Computed values

decomposition of surface-bound NH3 to surface-bound NH2 and H on Mo(110) with 7.1 coadsorbed NH per nm², 1.12 nm² cell / optB88-vdW//rev-vdW-DF2 (remark: the same calculation in rev-vdW-DF2 missed its lab check on clean surfaces' barriers; the layer rearranges into a lower form than its reference; the layer has a lower arrangement that the search missed; counts from the reactant's rearranged layer; the search may have missed a lower arrangement of the layer) / intrinsic activation energy of the surface step, from the adsorbed reactant: 0.68 eV